First-principles data

With LDA, we obtain for rutile TiO2 with 1 Sc for Ti and 1 Ta for Ti in 8 formula units (lowest arrangement found, stress-free, space group Cm, the ideal rutile cell's axes a ≤ b) (remark: not checked against measurements; functionals give different space groups) a cell length a of 4.598 Å, a length of lattice vector b of 4.598 Å, a c lattice parameter of 2.966 Å, a volume per formula unit of 31.36 Å^3 and a maximum deviation from 90° of the angles between lattice vectors of 0.5 degrees.
With PBEsol, we obtain for Ca/Hf co-substituted wurtzite AlN with cation-site fractions of 25% Ca and 25% Hf (unstressed, disorder represented by a single Al24Ca12Hf12N48 quasirandom cell) (remark: not checked against measurements) an a-axis lattice parameter of 3.419 Å and a c-axis lattice constant of 5.127 Å.
Calculations on wurtzite AlN with Er on 33.3% of the cation sites (stress-free, one quasi-random Al32Er16N48 cell) with r²SCAN+rVV10 (remark: not checked against measurements) yield an a-axis lattice parameter of 3.332 Å and a c-axis lattice constant of 5.153 Å.
Calculations on Ga/Lu co-substituted wurtzite AlN with cation-site fractions of 16.7% Ga and 16.7% Lu (unstressed, disorder represented by a single Al32Ga8Lu8N48 quasirandom cell) with LDA (remark: not checked against measurements) yield an a-axis lattice parameter of 3.197 Å and a c-axis lattice constant of 5.051 Å.